First-principles data

compound; symmetry; case; functional; result
NiS; P213; (110) surface, no spin; DFT (PBEsol); work function φ 5.20 eV
HgZn3O4; Pmn21; (110) surface; DFT (r2SCAN); surface energy σ 0.87 J/m²